Crystal & Symmetry & Method & Result \\
\hline
RbCeS2 & R-3m & r2SCAN+rVV10 & bulk modulus divided by modulus of rigidity 1.71; longitudinal speed of sound 4.33 km/s; v$_t$ 2.48 km/s; average sound speed v$_{avg}$ 2.76 km/s; Θ$_D$ 265 K; glass limit of κ$_{lat}$ 0.54 W/(m·K) \\
Ba2 In1 Pd6 Zn1 & R$\bar{3}$ & r2SCAN & calculated bandgap energy 0.00 eV \\
Ge2 In3 La3 Mn1 & P$\bar{6}$2m & r2SCAN & shear elastic modulus 40.5 GPa; modulus of elasticity 101 GPa; Poisson's ratio σ 0.24; D$_{calc}$ 7.04 g/cc; incompressibility K 65.2 GPa; universal elastic anisotropy index 0.46 \\
Li1 Mg2 Tl1 & Fm$\bar{3}$m & r2SCAN & Fermi-level DOS projected onto Tl 6s orbitals (per eV per Tl atom) 0.049; Fermi-level DOS projected onto Tl 6p orbitals (per eV per Tl atom) 0.33 \\